Computed values

1. nitrided SiO2 on Si(001), regular Si-Si bond with added N (charge -1; 1.0 Å into the Si from the interface; nearest its centre are N at 0.5 Å, Si at 1.6 Å and Si at 1.6 Å) in a stack: PBEsol on HSE06 geometries (remark: atoms' shifts narrowly missed their lab check; one small model of the interface) defect-induced initial-state Si 2p binding-energy shift for one atom 1.6 Å from the defect center (lower-valued of 2 site types at that distance) -0.85 eV, initial-state contribution to the defect-induced Si 2p binding-energy shift ΔEB of an individual atom 1.6 Å from the defect center (algebraically higher of 2 distinct shifts at that distance) -0.48 eV, defect-induced Si 2p BE shift in the initial-state approximation (one atom, 2.4 Å from the defect center) -0.58 eV, defect-induced N 1s BE shift in the initial-state approximation (one atom, 2.6 Å from the defect center) -1.41 eV, defect-induced O 1s BE shift in the initial-state approximation (one atom, 2.8 Å from the defect center) -0.55 eV, defect-induced initial-state Si 2p binding-energy shift for one atom 3.0 Å from the defect center (lower-valued of 2 site types at that distance) -0.58 eV